Computed values

Compound  Space group  System  Theory  Remark  Formation energy [eV]
ordered Sn0.25Ge0.75Te  Cm  neutral V_Te center (site 2 of 3), 24-atom cell, μ_i = μ_i(pure element)  BLYP  doubtful: it includes the strain energy of another functional's geometry  0.69
InCu7O4  C2/m  neutral Cu vacancy (site 2 of 4), 24-atom cell, from the pure elements  PET-MAD-S 1.6+D3(BJ) (machine-learned potential)  -  0.35
Al2AsSb  R3m  neutral As-on-Al antisite (next to 3 As and 1 Sb), 28-atom cell, from the pure elements  PBE+D3  doubtful: it includes the strain energy of another functional's geometry  1.62
ordered Hf0.5Zr0.5NbO4  Pm  neutral V_O center (next to 2 Hf, 1 Nb and 1 Zr), 24-atom cell, μ_i = μ_i(pure element)  LDA  doubtful: it includes the strain energy of another functional's geometry  6.43
Mg2Zn3S5  Cm  neutral S vacancy (site 5 of 5), 30-atom cell, from the pure elements  PBE  -  3.77
ordered MgSn0.5Si0.5N2  I-4  neutral V_Mg center (site 1 of 2), 32-atom cell, μ_i = μ_i(pure element)  PET-OMat-S+D3(BJ) (machine-learned potential)  -  5.85
CuO  P42/mmc  neutral V_O center, 32-atom supercell, Cu-rich conditions  vdW-DF-C09  doubtful: it includes the strain energy of another functional's geometry  0.92
Cu2ScGaO4  P-3m1  neutral Ga interstitial, 32-atom cell, from the pure elements  PBE  -  2.44